Calculated properties

When a surface Ti atom (bonded to 5 N, and to C of the adsorbate; 0.1 Å above the adsorbate-free surface's top heavy atom) beside the adsorbed product of the step ZnEt2 → ZnEt* + Et* on clean TiN(100) (adsorbed at a surface density of 0.86 × 10¹⁴ per cm²) is calculated with RPBE ΔSCF on r2SCAN+rVV10 geometries (remark: its lab check passed, but had no case like this; the product may have lower forms), the Ti 2p3/2 binding energy shift relative to the substrate peak is 0.26 eV.